Computed values

With GGA-PBEsol, we obtain for rock-salt CrC (-3% biaxial strain in the (001) plane) a density of 6.788 g/cm³, a mean distance to the nearest neighbour of 1.956 Å, a shortest distance from C to its first shell of neighbours of 1.956 Å, a longest distance from C to its first shell of neighbours of 2.047 Å and a strain normal to the (001) plane of 1.504 %.